crystal & system & functional & remark & log10 of the reaction probability per collision from the gas (300 °C, if the layer doesn't block it) \\
\hline
the reaction CH3CHCH2* → CH2CHCH2* + H* on Ir(211) precovered with 7.3 CO per nm² & 1.09 nm² cell & harmonic transition-state theory on RPBE//rev-vdW-DF2 & the layer has a lower arrangement that the search missed; the barrier may be too high, as the path starts above the reactants' lowest state; the layer rearranges into a higher form than its reference, and a lower one may exist; any barrier to entering the layer is left out & -9.7 \\
surface reaction N$_2$H$_4$(ads) → 2 NH$_2$(ads) on Rh(111) with 1.9 preadsorbed Cp ligands per nm² & surface cell area 1.57 nm² & harmonic transition-state theory on r²SCAN+rVV10//rev-vdW-DF2 & the same calculation in rev-vdW-DF2 missed its lab check on clean surfaces' barriers; any barrier to entering the layer is left out; the slab's lower magnetic state isn't used & 0.0 \\
elementary step CH$_3$CH$_2$I* → C$_2$H$_5$* + I* on (CH$_3$)$_3$CN-covered Mo(110) with 2.9 preadsorbed (CH$_3$)$_3$CN per nm² & surface cell area 1.75 nm² & harmonic transition-state theory on r²SCAN+rVV10//rev-vdW-DF2 & the same calculation in rev-vdW-DF2 missed its lab check on clean surfaces' barriers; any barrier to entering the layer is left out & 0.0 \\
the reaction AlH(CH3)2* → AlH(CH3)* + CH3* on Al-terminated RuAl(100) precovered with 3.1 (Cp) per nm² & 1.61 nm² cell & harmonic transition-state theory on r²SCAN+rVV10//rev-vdW-DF2 & the same calculation in rev-vdW-DF2 missed its lab check on clean surfaces' barriers; any barrier to entering the layer is left out; no saddle, and the path may rise further & -2.3 \\
splitting of Ru(CH$_2$CHCHCH$_2$)(CO)$_3$* into Ru(CH$_2$CHCHCH$_2$)(CO)$_2$* and CO* on the (0001) face of ruthenium with preadsorbed hydrogen at 10.1 × 10¹⁴ cm⁻² & surface cell area 1.59 nm² & harmonic transition-state theory on RPBE//rev-vdW-DF2 & the search may have missed a lower arrangement of the layer; may be too fast, as any rise to the separated fragments isn't counted & -2.0 \\